{"formula": "GeNiPdSi", "sg": "Pm", "case": "at 6 GPa", "xc": "WC", "theoretical electronic band gap [eV]": 0.00}
{"formula": "ordered In0.25Ga0.375Al0.375N", "sg": "Cm", "case": "+1.5% uniaxial strain along [001], other dimensions held", "xc": "SevenNet-0 (machine-learned potential)", "total energy per atom referenced to zero strain [meV per atom]": 2.592, "σ_uniaxial (tensile > 0) [GPa]": 4.454}